Calculated properties

HSE06 on r2SCAN geometries predicts that a Zn atom (neighbours O at 2.01, 2.03, 2.05, 2.08, 2.39 and 2.40 Å; nearest metal In at 3.11 Å; 3.78 Å from the defect) at an O vacancy (charge +2; the missing O was bonded to 2 In and 2 Zn; nearest metals Zn at 1.8 Å, Zn at 2.0 Å, In at 2.4 Å, In at 2.4 Å and Ga at 3.1 Å) in amorphous In-Ga-Zn oxide (In:Ga:Zn = 5:1:3) (remark: such values missed their lab check; a learned potential made the glass; includes a lasting rearrangement of the glass) has a ⁶⁷Zn quadrupolar coupling constant C_Q of 22.4 MHz and an electric-field-gradient (EFG) asymmetry η of 0.73.

LAK on r2SCAN geometries gives a Zn atom (bonded to 4 O; 3.50 Å from the defect) at an O vacancy holding two H (charge +2; as one H on metal and a hydroxyl; the missing O was bonded to 3 In; nearest metals In at 2.1 Å, In at 2.1 Å, In at 2.2 Å, In at 3.0 Å and In at 3.5 Å) in amorphous indium gallium zinc oxide with an atomic ratio of In:Ga:Zn = 4:1:1 (remark: such values missed their lab check; a learned potential made the glass; the structure isn't a minimum in HSE06) a ⁶⁷Zn quadrupolar coupling constant C_Q of -24.1 MHz.

HSE06 on r2SCAN geometries predicts that a Zn atom (bonded to 4 O; to 5 O without the defect; 2.41 Å from the defect) at an O vacancy with one H 2.3 Å away (charge +1; as H on metal; the missing O was bonded to 1 In, 1 Ga and 2 Zn; the metals nearest to the vacant site are Ga at 2.0 Å, Zn at 2.2 Å, Zn at 2.4 Å, In at 3.0 Å and Ga at 3.1 Å) in InGaZnO₄ in the amorphous phase (remark: such values missed their lab check; a learned potential made the glass) has a ⁶⁷Zn quadrupolar coupling constant C_Q of 29.0 MHz.

r2SCAN predicts that a Zn atom (bonded to 4 O; 2.38 Å from the defect) at interstitial H (charge +1; as a hydroxyl; nearest metals Zn at 2.3 Å, Zn at 2.4 Å, Zn at 2.5 Å, Zn at 2.5 Å and Zn at 2.8 Å) in non-crystalline In-Zn oxide of metal composition In:Zn = 1:5 (remark: such values missed their lab check; a learned potential made the glass) has a ⁶⁷Zn quadrupolar coupling constant C_Q of 21.2 MHz and an electric-field-gradient (EFG) asymmetry η of 0.28.

r2SCAN predicts that a Zn atom (bonded to 4 O; 3.89 Å from the defect) at an O vacancy holding two H (charge 0; as two H on metals; the missing O was bonded to 1 In, 1 Ga and 2 Zn; nearest metals In at 2.1 Å, Zn at 2.1 Å, Zn at 2.1 Å, Ga at 2.5 Å and Zn at 3.4 Å) in amorphous In-Ga-Zn oxide (In:Ga:Zn = 1:1:2) (remark: such values missed their lab check; a learned potential made the glass) has a ⁶⁷Zn quadrupolar coupling constant C_Q of 22.7 MHz and an electric-field-gradient (EFG) asymmetry η of 0.62.

LAK on r2SCAN geometries gives a Zn atom (bonded to 4 O; 3.85 Å from the defect) at interstitial H (charge -1; as a hydroxyl; nearest metals Zn at 2.4 Å, Ga at 2.4 Å, Zn at 2.4 Å, Zn at 2.6 Å and Ga at 3.2 Å) in amorphous Ga-Zn oxide (Ga:Zn = 1:1) (remark: such values missed their lab check; a learned potential made the glass; metals trap two of the electrons; includes a lasting rearrangement of the glass; the sign means little, as η is near 1) a ⁶⁷Zn quadrupolar coupling constant C_Q of -20.9 MHz.

r2SCAN gives a Zn atom (bonded to 4 O at 1.91 to 1.99 Å) in non-crystalline Ga-Zn oxide of metal composition Ga:Zn = 1:5 (defect-free, quenched sample 7) (remark: such values missed their lab check; a learned potential made the glass) a ⁶⁷Zn quadrupolar coupling constant C_Q of 15.6 MHz and an electric-field-gradient (EFG) asymmetry η of 0.71.

LAK on r2SCAN geometries predicts that a Zn atom (bonded to 4 O; 3.59 Å from the defect) at an O vacancy holding one H (charge +1; as H on metal; the missing O was bonded to 2 In and 2 Zn; nearest metals Zn at 1.9 Å, In at 2.0 Å, Zn at 2.3 Å, In at 2.4 Å and Zn at 3.3 Å) in non-crystalline In-Zn oxide of metal composition In:Zn = 1:2 (remark: such values missed their lab check; a learned potential made the glass) has a ⁶⁷Zn quadrupolar coupling constant C_Q of -15.9 MHz.

HSE06 on r2SCAN geometries gives a Zn atom (bonded to 4 O; 2.53 Å from the defect) at an O vacancy with one H 2.6 Å away (charge -1; as H on metal; the missing O was bonded to 1 Ga and 3 Zn; the metals nearest to the vacant site are Ga at 1.5 Å, Zn at 1.7 Å, Zn at 1.8 Å, Zn at 3.0 Å and Ga at 3.3 Å) in amorphous indium gallium zinc oxide with an atomic ratio of In:Ga:Zn = 1:3:2 (remark: such values missed their lab check; a learned potential made the glass; metals trap two of the electrons, and in HSE06 such forms are almost never as stable as charge +1; the sign means little, as η is near 1) a ⁶⁷Zn quadrupolar coupling constant C_Q of 22.1 MHz.

LAK on r2SCAN geometries gives a Zn atom (bonded to 4 O; 3.75 Å from the defect) at an O vacancy (charge 0; the missing O was bonded to 3 In and 1 Zn; nearest metals In at 1.7 Å, Zn at 1.9 Å, In at 2.5 Å, In at 2.6 Å and In at 3.2 Å) in amorphous indium gallium zinc oxide with an atomic ratio of In:Ga:Zn = 2:1:3 (remark: such values missed their lab check; a learned potential made the glass; includes a lasting rearrangement of the glass) a ⁶⁷Zn quadrupolar coupling constant C_Q of -22.6 MHz.

HSE06 on r2SCAN geometries predicts that a Zn atom (bonded to 4 O; 3.75 Å from the defect) at an O vacancy (charge 0; the missing O was bonded to 2 Ga and 1 Zn; nearest metals Ga at 1.0 Å, Ga at 2.0 Å, Zn at 2.4 Å, Zn at 3.1 Å and Zn at 3.6 Å) in amorphous indium gallium zinc oxide with an atomic ratio of In:Ga:Zn = 1:3:6 (remark: such values missed their lab check; a learned potential made the glass) has a ⁶⁷Zn quadrupolar coupling constant C_Q of 18.5 MHz.

HSE06 on r2SCAN geometries predicts that a Zn atom (bonded to 3 O; to 4 O without the defect; 2.55 Å from the defect) at an O vacancy holding one H (charge +1; as H on metal; the missing O was bonded to 1 Ga and 3 Zn; nearest metals Ga at 1.9 Å, Zn at 2.0 Å, Zn at 2.5 Å, Zn at 2.6 Å and Zn at 3.5 Å) in non-crystalline Ga-Zn oxide of metal composition Ga:Zn = 1:2 (remark: such values missed their lab check; a learned potential made the glass) has a ⁶⁷Zn quadrupolar coupling constant C_Q of 51.2 MHz.